Computed values

TaNb2N3 (Cm, monoclinic), (001) plane strained biaxially by -0.8% / DFT (r2SCAN) / average volume per atom: 11 Å^3/atom